Computed values

r2SCAN-L run on NbCrW4CN5 (Pm) finished: net moment = 0.20 μB per atom
HSE12 run on MgMnCoPt (F-43m) finished: net moment = 1.47 μB per atom